Calculated properties

formula & space group & system & theory & remark & result & experimental value \\
\hline
bismite (bismuth(III) oxide) & - & - & evGW0@r²SCAN & - & calculated VBM–CBM gap 3.23 eV & band gap 2.9 eV \\
IrAgPtNiAl₄ & Pmmm, no. 47 & - & PET-OMat-S (machine-learned potential) & - & volume 14.3 Å3/atom & - \\
Cd₆SnS₃Se₄ & Cm, no. 8 & (001)-plane biaxial strain: -1% & r2SCAN meta-GGA & - & cell parameter a 17.15 Å; b lattice parameter 3.956 Å; lattice constant c 9.836 Å; mass density 6.451 g/cm3; mean nearest-neighbor separation 2.743 Å; shortest Se–X distance (X in the first shell) 2.723 Å & - \\
MoMnCu6 & P-6m2 & - & DFT (PBEsol) & not the ground state & magnetic moment per atom 0.49 Bohr magnetons per atom & - \\
MgZnHg₂Te₄ & I4̄2m, no. 121 & - & TPSSh & - & calculated smallest direct gap 1.049 eV & - \\
PbZnSSe & R3m & - & r2SCAN meta-GGA & - & effective mass of electrons 0.76 mₑ & - \\
Pb₂MgZnTe₄ & Pmmm, no. 47 & - & DFT-LDA & doubtful: it includes the strain energy of another functional's geometry & ΔE_f -0.30 eV/atom & - \\
Ca₂SnBiO₆ & R3, no. 146 & - & MACE-MPA-0 (machine-learned potential) & without LO-TO splitting & top zone-centre optical mode 549 cm⁻¹ & - \\
RhCo₆Pt & P4/mmm, no. 123 & - & MACE-MPA-0 (machine-learned potential) & - & elastic constant C44 138.6 GPa; Poisson's ratio from the Hill-averaged bulk and shear moduli 0.270; v_L (polycrystal) 5.616 km s⁻¹; transverse elastic wave velocity in the polycrystal 3.155 km s⁻¹; Debye temperature (elastic) 454.8 K & - \\
AgCuAu2Sn2 & Immm & - & WC & - & N(E) within ~0.2 eV of E_F 0.337 states/eV per atom & - \\
RhNi₂Pt₂ & C2/m, no. 12 & - & MACE-MPA-0 (machine-learned potential) & - & volume 13.7 Å3/atom & - \\
Ga₂O₂ClBr & Pmm2, no. 25 & - & HSE06+D3 & doubtful & m_h* (harmonic average over directions) 0.624 mₑ & - \\
Ag₃In₂ & Fddd, no. 70 & - & SevenNet-0 (machine-learned potential) & - & ΔE relative to P3̄m1 4.36 meV per atom & - \\
CrGa & P2₁, no. 4 & - & r2SCAN meta-GGA & - & ΔE_f -0.06 eV/atom & - \\
Co4Pd3Ir & Immm & - & MACE-MPA-0 (machine-learned potential) & without LO-TO splitting & top zone-centre optical mode 209 cm⁻¹ & - \\
VNi2Sn & P21/m & - & r2SCAN meta-GGA & - & ΔE_f -0.12 eV/atom & - \\
Cu₂GaTiS₄ & I4̄, no. 82 & - & MACE-MPA-0 (machine-learned potential) & without LO-TO splitting & top zone-centre optical mode 351 cm⁻¹ & - \\
YScC3N6 & Cm & - & HSE06 hybrid DFT & - & E_onset (α = 10 μm⁻¹) 4.288 eV; power reflection coefficient at 589 nm 14.51 %; real refractive index (589 nm) 2.231; optical extinction coefficient at a wavelength of 589 nm 0.000; real refractive index (193 nm) 2.188; optical extinction coefficient at a wavelength of 193 nm 1.291 & - \\
CsKCa₂Sb₂ & P4mm, no. 99 & using the CsKCa₂Bi₂ cell parameters & r2SCAN meta-GGA & - & median ħω of optical transitions 3.686 eV & - \\
Fe₈Hg & I4/mmm, no. 139 & - & PET-OMat-S (machine-learned potential) & - & shear modulus (VRH average) 56.03 GPa; Hill-averaged Young's modulus 147.4 GPa; elastic constant C11 172.1 GPa; elastic constant C12 119.4 GPa; elastic constant C13 110.1 GPa; elastic constant C33 174.3 GPa & - \\
MgSnS₃ & R3̄, no. 148 & - & PBE0 & - & calculated VBM–CBM gap 3.08 eV & - \\
W4S3Se5 & Pm & +0.8% biaxial strain in the (001) plane & r²SCAN+D3(BJ) & - & effective mass of electrons 0.46 mₑ & - \\
bismuth disulfide & C2/m, no. 12 & uniaxial strain ∥ [001]: +0.8% & rev-vdW-DF2 & - & volume 24.0 Å3/atom & - \\
Ca₂Pt₂In & C2/c, no. 15 & (100)-plane biaxial strain: +0.5% & r2SCAN meta-GGA & - & maximum distance from Ca to its first-shell neighbors 3.768 Å; strain perpendicular to the (100) plane -0.515 % & - \\